Computed values

amorphous Ga-Zn oxide (Ga:Zn = 1:5), Zn atom (bonded to 4 O and 1 H; to 4 O without the defect; 1.80 Å from the defect) at interstitial H (charge -1; as H on metal; nearest metals Zn at 1.6 Å, Zn at 1.8 Å, Zn at 3.0 Å, Zn at 3.0 Å and Zn at 3.2 Å) | r2SCAN (remark: such values missed their lab check; a learned potential made the glass; usually not the lowest form at this charge) | ⁶⁷Zn NMR quadrupolar coupling parameter C_Q 12.8 MHz | EFG tensor asymmetry 0.68
isolated W_ad on Ta(110) (biaxial tension, ε = 1.5%) | transition-state theory on RPBE with r²SCAN+rVV10's prefactor (remark: not checked against measurements) | jump rate per path along the easiest diffusion direction at 25 °C 0.029 s⁻¹ | jump rate per path along the easiest diffusion direction at 100 °C 18 s⁻¹ | jump rate per path along the easiest diffusion direction at 250 °C 28000 s⁻¹ | jump rate per path along the easiest diffusion direction at 400 °C 1.6e+06 s⁻¹
Si dangling bond with back-bonds to two Si and one Ge near the interface between SiO2 and Si0.5Ge0.5(001) pseudomorphic to Si, 0.8 Å into the Si0.5Ge0.5 from interface 2, total charge 0, reaction: Si-H + HF → Si-F + H2 | HSE06 (remark: one path at one site in one model; the reactants have a lower arrangement; not checked against measurements) | activation barrier in the forward direction 1.49 eV | ΔE = E_final − E_initial -0.25 eV
reaction of H2O2 with Ge(OGeH3)2(OH)–OGeH3 (model compound for GeO2) in water that cleaves the Ge–O linkage but not the reagent's O–O bond, 3 additional explicit H₂O, etchant at 1 mol L⁻¹, associative reaction path | r²SCAN-D4/SMD//B3LYP-D4 (remark: this method missed its lab check; in ωB97M-V/SMD it lies below a neighboring minimum, so is no barrier from that side) | Gibbs energy change at 25 °C on going from the separated reactants to transition state 1 (Ge-O formation accompanied by 2 H transfers) 40.3 kJ/mol | Gibbs energy ΔG of transition state 2 (transfer of hydrogen) relative to the infinitely separated reactants at 25 °C 41.3 kJ/mol